First-principles data

| Crystal | Symmetry | Method | Density of states within about 0.2 eV of the Fermi level [states/eV per atom] |
|---|---|---|---|
| Np (neptunium) | #129 | r2SCAN+SOC | 2.082 |